H interstitial near the interface between HfO$_{2}$ and Ga-terminated GaAs(001), 2.5 Å into the GaAs from interface 2, the lower cation-terminated (001) face of GaAs against HfO2, bonded to 1 As at charge +1, bonded to 1 Ga at charge -1, Fermi level at the VBM of GaAs, against H2 molecules by HSE06 (remark: one site in one model; not checked against measurements) -> formation energy (charge +1) 0.59 eV, formation energy (charge 0) 1.79 eV, formation energy (charge -1) 2.04 eV
LaAlO$_{3}$ in the amorphous state, reaction La-O + CH3OH → La-OCH3 + H-O of one molecule with one La-O bond, one representative site: d(La–O) = 2.68 Å, attacked La neighbors 6 O, leaving O neighbors 1 Al + 3 La, ∠La–O–X = 92°, 100°, 141° from this bond by r2SCAN+rVV10 (remark: a learned potential made the glass; other bonds change too; the attacked bond doesn't fully break) -> zero-point correction to the transition-state energy (relative to the free gas and the empty glass) 0.00 eV, zero-point correction to the reaction energy (from the free gas and the empty glass) 0.13 eV
the reaction cyclo[CCHCH2CHCHCHCHCH]* + O* → cyclo[CCCH2CHCHCHCHCH]* + OH* on Rh(100) by rev-vdW-DF2 (remark: this method missed its lab check) -> activation barrier from the separately adsorbed reactants 1.11 eV
Ni$_{3}$Si (No. 221), Pt$_{\mathrm{Ni}}$ center, chemical potentials bounded by the elemental phases or spontaneous vacancy formation, competing compounds not considered by RPBE on r2SCAN geometries (remark: not checked against measurements) -> solution energy (Ni-rich, Pt from bulk Pt) 0.12 eV, solution energy (Si-rich, Pt from bulk Pt) -0.45 eV
vapor-phase conversion of PtCl₂(CO)₂ and SiF₄ into PtClF(CO)₂ and SiClF₃ by exchange of ligands by ωB97X-D3(BJ) -> reaction entropy at 298 K and 1 bar 19.4 J/(mol K), zero-point contribution to the reaction enthalpy -1.0 kJ/mol
MgO (Fm-3m), Sc on Mg's site next to a vacancy of Mg, charge -1 by r2SCAN (remark: such values missed their lab check) -> initial-state O 1s binding-energy shift from the perfect crystal (mean over 2 atoms 1.6 Å from the defect's centre) -0.46 eV, initial-state O 1s binding-energy shift from the perfect crystal (mean over 2 atoms 2.6 Å from the defect's centre) 0.19 eV, initial-state O 1s binding-energy shift from the perfect crystal (mean over 2 atoms 2.7 Å from the defect's centre) -1.16 eV, initial-state O 1s binding-energy shift from the perfect crystal (mean over 2 atoms 3.4 Å from the defect's centre, the lower in value of 2 sorts there) -1.23 eV, initial-state O 1s binding-energy shift from the perfect crystal (mean over 2 atoms 3.4 Å from the defect's centre, the higher in value of 2 sorts there) 0.03 eV
initially clean NiSi(010) (Pnma setting, b the shortest axis) after adsorption of 10.6 O/nm², surface unit cell of 1.13 nm² by r2SCAN+rVV10 (remark: a rebuilt layer, which a real surface needn't reach; the starting surface has a lower form) -> number of broken back bonds in the cell 35
Mo impurity in the coherent twin boundary (Σ3 [1-10](111) symmetric tilt) of FCC Ir, substitutional solute on the Ir site, 5.21 atoms nm⁻² by r2SCAN + Landauer transport (remark: this method missed its lab check on pure metals' clean boundaries; may not be converged) -> specific resistance added to the clean boundary's 0.293 fΩ m², specific resistance 0.391 fΩ m², mean electron reflection probability 42.6 %, Landauer conductance per area 1.089 ×10¹⁵ S/m²